Calculated properties

Crystal  Method  Remark  Bond dissociation energy at 0 K [eV]
vapor-phase elimination of atomic H from LaH2(NH2) to give LaH(NH2)  ωB97M-V//ωB97X-D3(BJ)  not checked against measurements  3.05
vapor-phase elimination of atomic H from GeH2(SiH3) to give GeH(SiH3)  CCSD(T)//ωB97X-D3(BJ)  not checked against measurements  2.57
bond scission in a free GeCl2(C2H4) molecule to form GeCl2 and C2H4  B2GP-PLYP-D3(BJ)//ωB97X-D3(BJ)  not checked against measurements  0.29
gas-phase dissociation SnCl4(PMe3) → SnCl4 + PMe3  B2GP-PLYP-D3(BJ)//ωB97X-D3(BJ)  not checked against measurements  1.01
the gas-phase dissociation RuMeF2 → RuMeF + F  PBE0-D3(BJ)//ωB97X-D3(BJ)  not checked against measurements  4.64
vapor-phase elimination of atomic F from TiF(OH)2 to give Ti(OH)2  CCSD(T)//ωB97X-D3(BJ)  not checked against measurements  6.48
vapor-phase elimination of atomic Br from WOBr to give WO  ωB97M-V//ωB97X-D3(BJ)  not checked against measurements; a ground state's spin is unsure  3.70
gas-phase dissociation Ni(OMe) → Ni + OCH3  r2SCAN-D4//ωB97X-D3(BJ)  not checked against measurements; an electronic state is unsure  2.77